Computed values

crystal  symmetry  case  functional  remark  result
bare Ru(0001)  -  (cyclopentadienyl)tris(dimethylamido)hafnium adsorbed on a full inhibitor layer of methanethiol (bound by MeSH → CH3S* + ½ H2; 6.3 per nm²), 1.57 nm² cell, gas at 10 Pa  transition-state theory on r2SCAN+rVV10  not checked against measurements; with estimated vibrations  log10 of the equilibrium fractional coverage of the molecular (non-dissociated) precursor state at 250 °C, ignoring its reactions -9.4
MoSi2  I4/mmm  Na migration by the vacancy mechanism, on Si's site, paired with a vacancy of Si, rich limits set by the pure elements or spontaneous vacancies, ignoring other compounds  RPBE on r2SCAN geometries  the same calculation in r2SCAN missed its lab check; may not be converged with the cell's size; diffusion in real samples may be far faster  Mo-rich activation energy for diffusion via equilibrium vacancies 2.43 eV; Si-rich activation energy for diffusion via equilibrium vacancies 3.12 eV